Simulation summary

Co₂Nb₃Si₄W [C2] by DFT-r2SCAN => average of the 15 shortest interatomic distances from the W site 2.882 angstrom